According to r2SCAN, BaZnInGa2 in Imm2 has a Debye temperature (elastic) of 249.6 K. According to GAM, RuRh2CoAl4 in R-3m, rhombohedral has an atomic volume of 13.0 Å³ per atom. At the r2SCAN level, MgCd4S4Te in R3m, rhombohedral (uniaxial [0001] strain of +1.2%) shows an atomic volume of 26.7 Å³ per atom. At the PET-OMat-S (machine-learned potential) level, LiNbFeSn in F-43m, cubic ((001) plane strained biaxially by -0.5%) shows a total energy per atom referenced to zero strain of 0.584 meV per atom and an average in-plane stress (σ_xx + σ_yy)/2 (tensile > 0) of -1.290 GPa. According to r2SCAN, ZrS3 in P2_1/m, monoclinic (+4.5% shear deformation between [001] and [010]) has an average electron effective mass of 0.73 m₀. At the HSE06+D3(BJ) level, NbV2Se4Te2 in P3m1 (remark: doubtful: it includes the strain energy of another functional's geometry) shows a formation energy per atom of -0.68 eV/atom. According to PET-OMat-S (machine-learned potential), ErRu2GeC in Cmcm, orthorhombic has an atomic volume of 15.6 Å³ per atom. At the LDA level, MnFe2Pb3 in Cmmm, orthorhombic shows a formation energy per atom of 0.34 eV/atom. According to GW (G0W0 from r2SCAN), SbAlCl6 in C2/m, monoclinic ((010) plane strained biaxially by -0.5%) has a computed E_g of 6.07 eV. At the LDA level, MnCo2InN in P4/mmm, tetragonal shows a density of states within about 0.2 eV of the Fermi energy of 1.054 states/eV per atom, a spin polarisation of the electronic states near the Fermi level of -50.35 % and a max. atomic spin moment m_s of 0.591 μ_B. At the r2SCAN level, InGa3PSb3 in Amm2, orthorhombic (+3% biaxial strain in (100), no Poisson relaxation) shows a mean nearest-neighbor separation of 2.588 Å, a smallest first-neighbour distance of antimony of 2.659 Å and a distance from Sb to its farthest first-shell neighbor of 2.884 Å. At the PBEsol+D3(BJ) level, C26H26Br2N2S3 in P-1, triclinic shows a computed min. direct gap of 1.013 eV.